bare monoclinic HfO2(-111), reaction H2O → OH* + H* (dissociative adsorption), 1.31 nm² cell | r²SCAN+rVV10 | final-state H–O bond length (new bond): 0.98 angstrom | final-state O–Hf bond length (new bond): 2.00 angstrom